Simulation summary

Calculations on TlMnCrI6 (space group P312) with r²SCAN+U+rVV10 yield a hole eff. mass (ab plane) of 1.1 m_e and a c-axis hole effective mass of 0.76 m_e.